At the r2SCAN+rVV10 level, tetragonal Na<sub>3</sub>PdH<sub>5</sub> (P4/mbm) shows a ρ<sub>calc</sub> of 2.79 g cm⁻³, a signed distance to the hull of all other phases (positive above) of 15 meV per atom and a cohesive energy (E<sub>coh</sub>) of 2.46 eV per atom.
According to rev-vdW-DF2, trigonal WSiP<sub>3</sub> (P3m1) has a ρ<sub>calc</sub> of 5.63 g cm⁻³ and a signed distance to the hull of all other phases (positive above) of 20 meV per atom.
According to r2SCAN+rVV10, monoclinic Pt<sub>3</sub>Te<sub>22</sub> (Cm) has a ρ<sub>calc</sub> of 7.48 g cm⁻³, a signed distance to the hull of all other phases (positive above) of 98 meV per atom, a cohesive energy (E<sub>coh</sub>) of 2.96 eV per atom and a Fermi-level density of states of 0.44 per eV per atom.
At the r2SCAN+rVV10 level, monoclinic K<sub>5</sub>OCl (C2/c) shows a ρ<sub>calc</sub> of 1.52 g cm⁻³, a signed distance to the hull of all other phases (positive above) of 71 meV per atom, a cohesive energy (E<sub>coh</sub>) of 2.36 eV per atom and a Fermi-level density of states of 0.30 per eV per atom.
At the DFT-r2SCAN level, hexagonal YSF (P-6m2) shows a ρ<sub>calc</sub> of 4.59 g cm⁻³, a signed distance to the hull of all other phases (positive above) of 56 meV per atom and a cohesive energy (E<sub>coh</sub>) of 5.94 eV per atom. Experiment gives YSF (hexagonal β, P63/mmc) a density of 3.97 g/cm³ (X-ray density).
According to r2SCAN+rVV10, monoclinic Sb<sub>2</sub>Se<sub>5</sub> (Cc) has a ρ<sub>calc</sub> of 4.73 g cm⁻³, a signed distance to the hull of all other phases (positive above) of 94 meV per atom and a cohesive energy (E<sub>coh</sub>) of 2.84 eV per atom.
At the DFT-r2SCAN level, Cu4Ga3 (R3m) shows a ρ<sub>calc</sub> of 8.00 g cm⁻³, a cohesive energy (E<sub>coh</sub>) of 3.50 eV per atom and a Fermi-level density of states of 0.265 per eV per atom.
According to r2SCAN+U, orthorhombic MnPtO<sub>4</sub> (Pnc2) has a ρ<sub>calc</sub> of 8.76 g cm⁻³.
According to DFT-r2SCAN, GeTe2 (I41/acd) has a ρ<sub>calc</sub> of 4.92 g cm⁻³, a signed distance to the hull of all other phases (positive above) of 17 meV per atom and a cohesive energy (E<sub>coh</sub>) of 2.83 eV per atom.
At the DFT-r2SCAN level, monoclinic Ca<sub>2</sub>BiNbO<sub>6</sub> (P2<sub>1</sub>/c) shows a ρ<sub>calc</sub> of 5.84 g cm⁻³, a signed distance to the hull of all other phases (positive above) of 54 meV per atom and a cohesive energy (E<sub>coh</sub>) of 5.69 eV per atom.
At the DFT-r2SCAN level, CoNiSi4 (P4/mmm) shows a ρ<sub>calc</sub> of 5.03 g cm⁻³, a signed distance to the hull of all other phases (positive above) of -27 meV per atom, a cohesive energy (E<sub>coh</sub>) of 5.10 eV per atom and a Fermi-level density of states of 0.17 per eV per atom.
At the DFT-r2SCAN level, tetragonal CaLaZnNbN<sub>4</sub> (I-4) shows a ρ<sub>calc</sub> of 5.51 g cm⁻³, a signed distance to the hull of all other phases (positive above) of 72 meV per atom and a cohesive energy (E<sub>coh</sub>) of 5.25 eV per atom.
According to DFT-r2SCAN, tetragonal TlLaIn<sub>4</sub>I<sub>4</sub>Br<sub>4</sub> (I-4) has a ρ<sub>calc</sub> of 5.20 g cm⁻³, a signed distance to the hull of all other phases (positive above) of 60 meV per atom and a cohesive energy (E<sub>coh</sub>) of 2.91 eV per atom.
According to DFT-r2SCAN, orthorhombic ScCo<sub>2</sub>In (Pmma) has a ρ<sub>calc</sub> of 6.96 g cm⁻³, a signed distance to the hull of all other phases (positive above) of 4 meV per atom, a cohesive energy (E<sub>coh</sub>) of 4.25 eV per atom and a Fermi-level density of states of 0.54 per eV per atom.
According to DFT-PBEsol, ScRhSi (Pnma) has a ρ<sub>calc</sub> of 6.24 g cm⁻³, a signed distance to the hull of all other phases (positive above) of -74 meV per atom and a Fermi-level density of states of 0.39 per eV per atom.
At the DFT-r2SCAN level, TlCuHfS3 (Pnma) shows a ρ<sub>calc</sub> of 6.98 g cm⁻³, a signed distance to the hull of all other phases (positive above) of 37 meV per atom and a cohesive energy (E<sub>coh</sub>) of 4.67 eV per atom.
At the r2SCAN+U level, Cu2O (Fd-3m) shows a ρ<sub>calc</sub> of 3.18 g cm⁻³. In the lab, Cu2O (phase not stated) shows a density of 6 g/cm³ (cubic crystals).
According to r2SCAN+rVV10, orthorhombic Rb<sub>2</sub>AgAu<sub>2</sub> (Immm) has a ρ<sub>calc</sub> of 7.77 g cm⁻³, a signed distance to the hull of all other phases (positive above) of 17 meV per atom, a cohesive energy (E<sub>coh</sub>) of 2.68 eV per atom and a Fermi-level density of states of 0.22 per eV per atom.
According to DFT-r2SCAN, Sr5Ga6O14 (P21/c) has a ρ<sub>calc</sub> of 4.93 g cm⁻³, a signed distance to the hull of all other phases (positive above) of 4 meV per atom and a cohesive energy (E<sub>coh</sub>) of 5.19 eV per atom.
At the r2SCAN+rVV10 level, monoclinic K<sub>5</sub>SnP<sub>3</sub> (P2<sub>1</sub>/c) shows a ρ<sub>calc</sub> of 2.54 g cm⁻³, a signed distance to the hull of all other phases (positive above) of -11 meV per atom and a cohesive energy (E<sub>coh</sub>) of 2.59 eV per atom.
At the DFT-r2SCAN level, monoclinic NaCaTiTaO<sub>6</sub> (P2<sub>1</sub>) shows a ρ<sub>calc</sub> of 5.62 g cm⁻³, a signed distance to the hull of all other phases (positive above) of 2 meV per atom and a cohesive energy (E<sub>coh</sub>) of 6.46 eV per atom.
At the DFT-r2SCAN level, rhombohedral Ni<sub>5</sub>Al<sub>4</sub>Ge (R-3m) shows a ρ<sub>calc</sub> of 6.68 g cm⁻³, a cohesive energy (E<sub>coh</sub>) of 4.70 eV per atom and a Fermi-level density of states of 0.358 per eV per atom.
According to DFT-r2SCAN, orthorhombic ZnBe<sub>2</sub>S<sub>3</sub> (Fdd2) has a ρ<sub>calc</sub> of 3.10 g cm⁻³, a signed distance to the hull of all other phases (positive above) of 18 meV per atom and a cohesive energy (E<sub>coh</sub>) of 4.10 eV per atom.
According to DFT-r2SCAN, orthorhombic SrCoRhO<sub>4</sub> (Pnma) has a ρ<sub>calc</sub> of 6.91 g cm⁻³, a signed distance to the hull of all other phases (positive above) of 70 meV per atom and a cohesive energy (E<sub>coh</sub>) of 5.01 eV per atom.
At the r2SCAN+U level, tetragonal BaCu<sub>6</sub>O<sub>4</sub> (I4<sub>1</sub>22) shows a ρ<sub>calc</sub> of 5.64 g cm⁻³ and a signed distance to the hull of all other phases (positive above) of 36 meV per atom.
According to DFT-r2SCAN, tetragonal Sn<sub>6</sub>Ge (P4<sub>2</sub>/ncm) has a ρ<sub>calc</sub> of 5.51 g cm⁻³, a signed distance to the hull of all other phases (positive above) of 63 meV per atom and a cohesive energy (E<sub>coh</sub>) of 3.29 eV per atom.
At the DFT-r2SCAN level, hexagonal HfSe (P-6m2) shows a ρ<sub>calc</sub> of 11.06 g cm⁻³, a signed distance to the hull of all other phases (positive above) of -61 meV per atom, a cohesive energy (E<sub>coh</sub>) of 5.78 eV per atom and a Fermi-level density of states of 0.06 per eV per atom.
According to DFT-r2SCAN, tetragonal Hf<sub>2</sub>Pt<sub>2</sub>InAs (I-42d) has a ρ<sub>calc</sub> of 12.73 g cm⁻³, a signed distance to the hull of all other phases (positive above) of 28 meV per atom and a cohesive energy (E<sub>coh</sub>) of 5.90 eV per atom.
At the DFT-PBEsol level, tetragonal TiMnCo<sub>4</sub>Zn<sub>2</sub> (P4/mmm) shows a ρ<sub>calc</sub> of 8.59 g cm⁻³ and a Fermi-level density of states of 0.66 per eV per atom.
At the DFT-r2SCAN level, trigonal Pb<sub>3</sub>In<sub>3</sub>Mo<sub>2</sub>S<sub>4</sub> (P3m1) shows a ρ<sub>calc</sub> of 7.50 g cm⁻³, a signed distance to the hull of all other phases (positive above) of 62 meV per atom, a cohesive energy (E<sub>coh</sub>) of 3.66 eV per atom and a Fermi-level density of states of 0.31 per eV per atom.
According to DFT-r2SCAN, Ti4Ag3 (I4/mmm) has a ρ<sub>calc</sub> of 7.14 g cm⁻³, a signed distance to the hull of all other phases (positive above) of 1 meV per atom, a cohesive energy (E<sub>coh</sub>) of 3.96 eV per atom and a Fermi-level density of states of 0.52 per eV per atom.
According to r2SCAN+rVV10, CsCuO2F4 (C2/m) has a ρ<sub>calc</sub> of 3.60 g cm⁻³, a signed distance to the hull of all other phases (positive above) of 548 meV per atom and a cohesive energy (E<sub>coh</sub>) of 2.92 eV per atom.